Rh_5 cluster adsorbed on Ag(111), unreacted adsorbed state; r²SCAN+rVV10 (remark: this method missed its lab check); energy of the heaped or upright form less the flat-lying form: 0.24 eV
Σ25 (534)[11-2] symmetric tilt grain boundary in bcc W; r²SCAN + Landauer transport (remark: this method missed its lab check); RA product: 1.31 fΩ m²; electron reflection coefficient R (mean): 52.3 %; conductance per area from the Landauer formula: 0.4006 ×10¹⁵ S/m²